Simulation summary

When CH₂CH₂OH(ads) on Rh(111) with an initial EtCp coverage of 1.9 per nm² (A = 1.57 nm²) is calculated with rev-vdW-DF2, the nearest-neighbour C_ads–Rh_surf distance is 2.09 Å, the nearest-neighbour O_ads–Rh_surf distance is 2.30 Å, the max. C-H bond length (adsorbate) is 1.11 Å, the adsorbate C–C bond length is 1.51 Å, the C–O bond length in the adsorbate is 1.46 Å and the O–H bond length in the adsorbate is 0.98 Å.